First-principles data

PET-OMat-S (machine-learned potential) predicts that TaRuP in F-43m has a bulk elastic modulus of 194 GPa.